Computed values

r2SCAN+rVV10 gives one Ni atom on a free-standing 1H-WSe2 sheet with an isolated W vacancy (remark: not checked against measurements; the saddle is unconfirmed; assumes that the spin changes freely; leaving the opening costs more) a barrier to pass through the sheet from where it lands (from above) of 0.35 eV and a barrier to pass through the sheet from where it lands (from below) of 0.35 eV. r2SCAN+rVV10 predicts that one Pt atom on a freestanding ML h-BN membrane with a single N-site vacancy (V_N) (remark: not checked against measurements; leaving the opening costs more) has a barrier to pass through the sheet from where it lands (from above) of 4.04 eV and a barrier to pass through the sheet from where it lands (from below) of 4.04 eV. r2SCAN+rVV10 gives one Pt atom on free-standing monolayer 1H-MoSe2 with two Se vacancies, one in each face and as close as they can be (remark: not checked against measurements; the top is a crossing of two electronic states; leaving the opening costs more) a barrier to pass through the sheet from where it lands of 1.35 eV. r2SCAN+rVV10 gives 1H-MoS2 monolayer, free-standing, with one top-side S point vacancy and one Ca atom (remark: not checked against measurements; an electronic state is unsure) a barrier to pass through the sheet from where it lands (from above) of 7.48 eV and a barrier to pass through the sheet from where it lands (from below) of 6.33 eV. r2SCAN+rVV10 gives one Mg atom on free-standing pristine monolayer 1T-SnS2 (remark: not checked against measurements; may not be converged) a barrier to pass through the sheet from where it lands of 3.43 eV. HSE06+rVV10 on r2SCAN+rVV10 geometries predicts that one sodium atom on an unsupported, defect-free monolayer of 1H-MoTe2 (remark: not checked against measurements) has a barrier to pass through the sheet from where it lands of 3.26 eV. r2SCAN+rVV10 predicts that one Hf atom on free-standing monolayer 1T-HfS2 with one S vacancy in the upper face (remark: not checked against measurements) has a barrier to pass through the sheet from where it lands (from above) of 2.34 eV and a barrier to pass through the sheet from where it lands (from below) of 2.67 eV. rev-vdW-DF2 on r2SCAN+rVV10 geometries gives 1H-WS2 monolayer, free-standing, with one top-side S point vacancy and one V atom (remark: not checked against measurements; from below, a trap on the path costs more to leave) a barrier to pass through the sheet from where it lands (from above) of 4.04 eV and a barrier to pass through the sheet from where it lands (from below) of 2.34 eV.